First-principles data

Formula & Space group & Case & Functional & Result \\
\hline
Sn₂ZnPd₄Ca & R3̄m & 119Sn Mössbauer parameters & r²SCAN & chemical isomer shift of tin relative to SnO₂ or CaSnO₃ 1.64 mm/s; Sn quadrupole splitting -0.82 mm/s; main component Vzz of the EFG tensor at Sn 9.94 ×10²¹ V/m²; electric field gradient asymmetry η at the tin nucleus 0.00 \\
SnMg₃Na₂As₄ & Cm & 119Sn Mössbauer parameters & r²SCAN+rVV10 & chemical isomer shift of tin relative to SnO₂ or CaSnO₃ 1.73 mm/s; Sn quadrupole splitting 0.65 mm/s; main component Vzz of the EFG tensor at Sn -6.98 ×10²¹ V/m²; electric field gradient asymmetry η at the tin nucleus 0.92 \\
Sn₂ZnPdCa & I4̄m2 & 119Sn Mössbauer parameters & r²SCAN & chemical isomer shift of tin relative to SnO₂ or CaSnO₃ 1.80 mm/s; Sn quadrupole splitting -0.57 mm/s; main component Vzz of the EFG tensor at Sn 6.87 ×10²¹ V/m²; electric field gradient asymmetry η at the tin nucleus 0.06 \\
SnZrSrRaO₆ & F4̄3m & 119Sn Mössbauer parameters & r²SCAN & chemical isomer shift of tin relative to SnO₂ or CaSnO₃ 0.05 mm/s; Sn quadrupole splitting 0.00 mm/s \\